First-principles data

We ran r2SCAN+rVV10 on a C atom (bonded to 3 H and Al; one of 2 alike) of intact adsorbed AlMe2Cl on bare Ge(100) slab with p(2×2) dimer buckling (adsorbate coverage of 0.78 per nm²) (remark: at best metastable, as a reacted form is lower) and found that its d_C-H is 1.09 Å, its d_C-Al is 1.95 Å and its height along the surface normal, measured from the adsorbate-free slab's topmost heavy atom is 3.5 Å. When a C atom (in C4H10AlO; bonded to 3 H and C; one of 2 alike) of the adsorbed product of the step AlMe2(OiPr) → AlMe(OiPr)* + Me* on bare Al(111) (coverage 0.91 per nm²) is calculated with r2SCAN+rVV10 (remark: the product may have lower forms), the d_C-H is 1.09 Å, the internuclear distance of the carbon-carbon bond is 1.51 Å and the height along the surface normal, measured from the adsorbate-free slab's topmost heavy atom is 3.9 Å. We ran r2SCAN+rVV10 on a C atom (in C6H16HfN2; bonded to 3 H and N; one of 2 alike) of the adsorbed product of the step O-H* + O-Hf(NEtMe)3* → (O)2Hf(NEtMe)2* + HNEtMe (earlier: Hf(NEtMe)4 binds at O-H and loses NEtMe as HNEtMe) on surface-hydroxylated m-ZrO2(001) (7.5 OH_br/nm²) (adsorbate coverage of 0.93 per nm²) (remark: the product may have lower forms) and found that its d_C-H is 1.10 Å, its d_C-N is 1.45 Å and its height along the surface normal, measured from the adsorbate-free slab's topmost heavy atom is 3.2 Å. We ran r2SCAN+rVV10 on a C atom (in a molecule with no bond to the surface; bonded to 2 H, N and C; one of 2 alike) of intact adsorbed HNEt2 on a-SiO2 functionalized with OH at 4.1 groups/nm² (adsorbate coverage of 0.69 per nm²) (remark: one small patch, and a learned potential made the glass; the surface is metastable, as it has a lower form; at best metastable, as a reacted form is lower) and found that its d_C-H is 1.09 Å, its d_C-N is 1.48 Å, its internuclear distance of the carbon-carbon bond is 1.52 Å and its height along the surface normal, measured from the adsorbate-free slab's topmost heavy atom is -0.5 Å. When a C atom (in C2H5Zn; bonded to 2 H, C and Zn) of reacted ZnEt2 (split into C2H5Zn (on F) and C2H5 (on Al)) on AlN(0001) with 0.75 F per top-layer Al atom (adsorbate coverage of 1.00 per nm²) is calculated with r2SCAN+rVV10 (remark: the slab has an unscreened polarization field; other products may be lower), the d_C-H is 1.09 Å, the internuclear distance of the carbon-carbon bond is 1.53 Å, the d_C-Zn is 1.92 Å and the height along the surface normal, measured from the adsorbate-free slab's topmost heavy atom is 3.1 Å. When a C atom (bonded to H, 2 C and Co; one of 5 alike) of intact adsorbed CoCp(CO)2 on bare m-HfO2(-111) surface (adsorbate coverage of 0.76 per nm²) is calculated with r2SCAN+rVV10, the d_C-H is 1.08 Å, the smallest bond length d(C–C) is 1.41 Å, the largest bond length d(C–C) is 1.43 Å, the d_C-Co is 2.08 Å and the height along the surface normal, measured from the adsorbate-free slab's topmost heavy atom is 3.7 Å. We ran r2SCAN+rVV10 on a C atom (in C2H6Al; bonded to 3 H and Al; C-Al 1.95 Å) of the adsorbed product of the step O-H* + AlMe3 → O-AlMe2* + CH4 on hydroxylated anatase TiO2(001), with 4.7 terminal OH per nm² (coverage 0.78 per nm²) (remark: the real surface's full reconstruction is left out; the product may have lower forms) and found that its d_C-H is 1.09 Å and its height along the surface normal, measured from the adsorbate-free slab's topmost heavy atom is 1.8 Å. We ran r2SCAN+rVV10 on a C atom (bonded to 3 H and C; one of 3 alike) of intact adsorbed AlEt3 on bare MgO (100) substrate (adsorbate coverage of 0.71 per nm²) and found that its d_C-H is 1.09 Å, its internuclear distance of the carbon-carbon bond is 1.54 Å and its height along the surface normal, measured from the adsorbate-free slab's topmost heavy atom is 4.2 Å. When a C atom (in C5H7O2; bonded to 3 H and C; one of 2 alike) of reacted acetylacetone (enol) (split into C5H7O2 (on Al) and H (on O)) on hydroxyl-covered α-Al2O3(1-102) bearing 4.1 bridging and 4.1 terminal OH per nm² (adsorbate coverage of 0.82 per nm²) is calculated with r2SCAN+rVV10 (remark: other products may be lower), the d_C-H is 1.09 Å, the internuclear distance of the carbon-carbon bond is 1.51 Å and the height along the surface normal, measured from the adsorbate-free slab's topmost heavy atom is 2.5 Å. When a C atom (in C5H5; bonded to H and 2 C, and to Ir of the surface; one of 5 alike) of reacted MgCp2 (split into C5H5Mg (on Ir) and C5H5 (on Ir)) on clean Ir(111) surface (adsorbate coverage of 0.98 per nm²) is calculated with r2SCAN+rVV10 (remark: other products may be lower), the d_C-H is 1.08 Å, the smallest bond length d(C–C) is 1.43 Å, the largest bond length d(C–C) is 1.49 Å, the C–Ir bond length to the surface is 2.19 Å and the height along the surface normal, measured from the adsorbate-free slab's topmost heavy atom is 2.2 Å. We ran r2SCAN+rVV10 on a C atom (in C5H5; bonded to H and 2 C, and to 2 Ta of the surface; one of 4 alike) of the adsorbed product of the step RuCp2 → Ru(C5H5)* + C5H5* on clean Ta(110) surface (adsorbate coverage of 0.81 per nm²) (remark: the product may have lower forms) and found that its d_C-H is 1.09 Å, its smallest bond length d(C–C) is 1.52 Å, its largest bond length d(C–C) is 1.53 Å, its minimum C–Ta bond distance to the substrate is 2.32 Å, its d_max(C–Ta) to the surface is 2.42 Å and its height along the surface normal, measured from the adsorbate-free slab's topmost heavy atom is 2.0 Å. We ran r2SCAN+rVV10 on a C atom (bonded to 3 H and C; one of 2 alike) of intact adsorbed AlMe2(OiPr) on β-Si3N4(0001) carrying 6.0 F nm⁻² and 6.0 NH nm⁻² (adsorbate coverage of 0.67 per nm²) (remark: at best metastable, as a reacted form is lower) and found that its d_C-H is 1.09 Å, its internuclear distance of the carbon-carbon bond is 1.52 Å and its height along the surface normal, measured from the adsorbate-free slab's topmost heavy atom is 3.1 Å. When a C atom (bonded to H and 2 O) of intact adsorbed HCOOH on clean Pt(111) surface (adsorbate coverage of 0.94 per nm²) is calculated with r2SCAN+rVV10, the d_C-H is 1.09 Å, the minimum C–O bond length is 1.23 Å, the largest bonded C–O distance is 1.30 Å and the height along the surface normal, measured from the adsorbate-free slab's topmost heavy atom is 3.1 Å. When a C atom (bonded to 3 H and F) of intact adsorbed CH3F on Ru(0001)-(2×2) with 0.25 ML of O in hcp sites (adsorbate coverage of 0.99 per nm²) is calculated with r2SCAN+rVV10, the d_C-H is 1.09 Å, the d_C-F is 1.42 Å and the height along the surface normal, measured from the adsorbate-free slab's topmost heavy atom is 2.1 Å. We ran r2SCAN+rVV10 on a C atom (in CH4InO; bonded to 3 H and In) of the adsorbed product of the step O-InMe2* + H2O → O-InMe(OH)* + CH4 (earlier: InMe3 binds at O-H and loses Me as CH4) on hydroxyl-terminated bixbyite In2O3(111) with 3.4 bridging OH groups per square nanometer (adsorbate coverage of 0.56 per nm²) (remark: the product may have lower forms) and found that its d_C-H is 1.09 Å, its d_C-In is 2.14 Å and its height along the surface normal, measured from the adsorbate-free slab's topmost heavy atom is 2.9 Å. When a C atom (in CH3; bonded to 3 H, and to Si of the surface) of reacted AlMe2(OiPr) (split into C4H10AlClO (with Cl from the slab, with no bond to the surface) and CH3 (on Si)) on chlorine-terminated silicon (111) with one chlorine atom on each outermost silicon atom (adsorbate coverage of 0.87 per nm²) is calculated with r2SCAN+rVV10 (remark: other products may be lower), the d_C-H is 1.09 Å, the C–Si bond length to the surface is 1.88 Å and the height along the surface normal, measured from the adsorbate-free slab's topmost heavy atom is -0.1 Å. When a C atom (in C3H7AlO; bonded to H, O and 2 C) of the adsorbed product of the step O-H* + O-AlMe(OiPr)* → (O)2Al(OiPr)* + CH4 (earlier: AlMe2(OiPr) monomer binds at O-H and loses Me as CH4) on amorphous InGaZnO4 with 6.9 OH per nm² (coverage 0.86 per nm²) is calculated with r2SCAN+rVV10 (remark: one small patch, and a learned potential made the glass; the surface is metastable, as it has a lower form; the product may have lower forms), the d_C-H is 1.10 Å, the d_C-O is 1.45 Å, the internuclear distance of the carbon-carbon bond is 1.51 Å and the height along the surface normal, measured from the adsorbate-free slab's topmost heavy atom is 1.7 Å. When a C atom (bonded to H, 2 C and Co; one of 5 alike) of intact adsorbed CoCp(CO)2 on bare GaAs (110) substrate (adsorbate coverage of 0.74 per nm²) is calculated with r2SCAN+rVV10, the d_C-H is 1.08 Å, the smallest bond length d(C–C) is 1.40 Å, the largest bond length d(C–C) is 1.44 Å, the d_C-Co is 2.10 Å and the height along the surface normal, measured from the adsorbate-free slab's topmost heavy atom is 3.8 Å.